| Crystal | Symmetry | System | Method | Remark | Result |
|---|---|---|---|---|---|
| the reactant complex of the gas-phase ligand exchange WF6 + AlCl3 → WClF5 + AlCl2F | - | singlet | ωB97X-D3(BJ) | - | W–F distance (bond broken in the reaction) 1.93 angstrom; W-F Mayer bond order (bond broken by the reaction) 0.69; Al–Cl distance (bond broken in the reaction) 2.09 angstrom; Al-Cl Mayer bond order (bond broken by the reaction) 1.17; d(W–Cl) for the bond formed by the reaction 4.10 angstrom; Mayer bond order (MBO) of the W–Cl bond created during the reaction 0.03 |
| cubic Y2O3 | Ia-3, cubic | W on the Y site, lattice site of multiplicity 8 and Wyckoff letter a, bonded to 6 O, bond lengths averaging 2.28 Å | HSE06 | spin-orbit coupling matters here, and is left out; less sure for a partly filled d or f shell; the host's gap may be too narrow | (2+/3+) charge transition level above the VBM 2.73 eV; (2+/3+) charge transition level below the CBM 2.92 eV; (+/2+) charge transition level above the VBM 3.54 eV; (+/2+) charge transition level below the CBM 2.12 eV; (0/+) charge transition level above the VBM 4.08 eV; donor ionization energy (0/+) 1.57 eV |